Simulation summary

As₂Ir₂O₇ (space group Fd-3m) was studied in PBEsol, where its atomic volume equals 11 A^3/atom. Within HSE06, CaYAg₂Sn₂ (space group P-3m1) is found to have a softest optical mode frequency at q = 0 (negative if unstable) of -50.55 cm⁻¹. Within r²SCAN, Ba₄Ta₂O₉ (space group P6₃/m) (remark: doubtful) is found to have a hole conductivity effective mass (directional harmonic mean) of 3.002 m0. Ge4S3Se (space group Pmm2) was studied in r2SCAN+rVV10, where its theoretical density equals 4.673 g/cm³, its ⟨d_NN⟩ equals 2.387 Å, its lattice constant a equals 3.887 Å, its cell parameter along the b axis equals 3.893 Å, its lattice constant c equals 10.94 Å and its mean bond length between the Ge site and its 5 nearest neighbours equals 2.679 Å. Within HSE06, Ca₂AuO₂I (space group R-3m) (under biaxial strain of +0.75% in the (10-10) plane) is found to have a strong-absorption onset (α = 10 μm⁻¹) of 4.227 eV, an optical reflectance for 589 nm light of 12.98 %, a real refractive index (589 nm) of 2.126, an imaginary part of the refractive index at 589 nm of 0.000, a real refractive index (193 nm) of 2.519 and an imaginary part of the refractive index at 193 nm of 1.212. SbInF₆ (space group R-3) (under biaxial strain of -0.75% in the (0001) plane) was studied in r²SCAN, where its atomic volume equals 16 A^3/atom. ScPd₃B (space group Pm-3m) (in the unit cell of LaPd₃B) was studied in HSE06, where its theoretical bandgap energy equals 0.0 eV. Within PBE0, Zn₂In₂As₂SeS (space group Pm) (+2.25% [100]/[010] shear strain) is found to have a strong-absorption onset (α = 10 μm⁻¹) of 3.201 eV, an optical reflectance for 589 nm light of 24.17 %, a real refractive index (589 nm) of 2.930, an imaginary part of the refractive index at 589 nm of 0.103, a real refractive index (193 nm) of 2.498 and an imaginary part of the refractive index at 193 nm of 2.530. Cr₂TaNbC₄ (space group Imma) (Imma chemical order, 46% hetero-pairs) was studied in HSE06, where its theoretical bandgap energy equals 0.0 eV. Ir₅CuAl₄ (space group P4/mmm) was studied in LDA (remark: doubtful: it includes the strain energy of another functional's geometry), where its formation energy per atom equals -0.8 eV/atom. Within r²SCAN, In2AlS4 (space group I-4) is found to have a theoretical density of 3.542 g/cm³, a ⟨d_NN⟩ of 2.354 Å, a lattice constant a of 5.903 Å, a lattice constant c of 10.36 Å and a mean bond length between the S site and its 3 nearest neighbours of 2.483 Å. Ba₃In₂As₂P₂ (space group Cm) was studied in HSE06, where its lattice constant a equals 14.92 Å, its cell parameter along the b axis equals 4.430 Å, its lattice constant c equals 10.32 Å, its theoretical density equals 5.064 g/cm³, its ⟨d_NN⟩ equals 2.786 Å and its conventional-cell β equals 124.9 degrees. Si₅GeN₈ (space group Cc) was studied in PBEsol, where its atomic volume equals 11 A^3/atom. YSc3Pd8Cu4 (space group Immm) (+1.5% uniaxial strain along [001], other dimensions held) was studied in r²SCAN, where its ⟨d_NN⟩ equals 2.742 Å, its minimum distance from Cu to its nearest neighbors equals 2.717 Å and its d_max from Cu to its first coordination shell equals 3.001 Å. AlCoSe₃ (space group Cmc2₁) was studied in PET-OMat-S (machine-learned potential), where its softest optical mode frequency at q = 0 (negative if unstable) equals 62.99 cm⁻¹. Pt₂NiAg₃ (space group C2/m) was studied in HSE06, where its formation energy per atom equals 0.1 eV/atom.